Calculated properties

r2SCAN+U predicts that NiGa2GeO6 in C2/c has an energy offset ΔE to the next same-spin valence band of 0.00 eV.